Q: What does r²SCAN give for O$_{4}$Sn$_{2}$Ti (space group P4$_{2}$/mbc)?
A: The energy gain on self-trapping of an excess electron is 0.31 eV and the self-trapped electron level depth is 0.98 eV.